Computed values

Q: What does r²SCAN give for tetragonal ZrAgGa₂ in P4/mmm ((001) biaxial strain, ε = +1.5%)?
A: The lattice parameter a is 4.276 Å, the lattice constant c is 3.892 Å, the calculated density is 7.900 g/cm³, the average distance from each atom to its closest neighbor is 2.891 Å, the shortest center-to-vertex distance in the Ag coordination polyhedron is 2.891 Å and the maximum distance from Ag to its first-shell neighbors is 3.023 Å.